DFT results

h-BN (space group P63/mmc), B on N's site next to O on N's site, at the measured lattice, charge 0, spin 1/2, about C1 symmetry, nucleus: O with 3 B at 1.44 to 1.53 Å, part of the defect, 2.62 Å from the atom with the most spin
functional: DD-PBE0 on HSE06 geometries
¹⁷O hyperfine coupling (Axx + Ayy + Azz)/3: 0.51 MHz
¹⁷O anisotropic HFCC A_aniso (A∥ = A_iso + 2A_aniso): -1.36 MHz
eQV_zz/h at the ¹⁷O nucleus: 4.76 MHz
site spin magnetisation (Voronoi-cell integration): 0.011 electrons

a regular O atom near the interface of amorphous SiO2 on β-Ga2O3(-201), 5.7 Å into the amorphous SiO2 from interface 1, total charge +1, reaction: O-H → H on another O, sought towards the channel's middle
functional: HISS + transition-state theory with a kT/h prefactor
remark: one path at one site in one model; not checked against measurements
log10 of the zero-point-energy-corrected forward reaction frequency in Hz (s⁻¹) at 125 °C: -1.8
log10 of the zero-point-energy-corrected forward reaction frequency in Hz (s⁻¹) at 400 °C: 4.4
log10 kr (s⁻¹, ZPE-corrected, T = 125 °C): 0.6
log10 kr (s⁻¹, ZPE-corrected, T = 400 °C): 5.8

amorphous InGaZnO4 (cooled at 270 K/ps), O atom (bonded to 1 In and 3 Zn; 2.69 Å from the defect) at an O vacancy with one H 2.3 Å away (charge -1; as H on metal; the missing O was bonded to 2 In and 2 Zn; the metals nearest to the vacant site are Zn at 1.6 Å, In at 1.8 Å, Zn at 1.9 Å, In at 2.3 Å and Ga at 3.4 Å)
functional: r2SCAN
remark: such values missed their lab check; a learned potential made the glass; it may ionize in a larger cell; metals trap two of the electrons, and in HSE06 such forms are almost never as stable as charge +1
C_Q(¹⁷O): 2.08 MHz
electric field gradient asymmetry parameter: 0.21

HfC (space group Fm-3m), substitutional Fe impurity at the Hf site
functional: PBEsol on r2SCAN geometries
remark: not checked against measurements
heat of solution of iron (references: bulk Fe and bulk Hf): 4.94 eV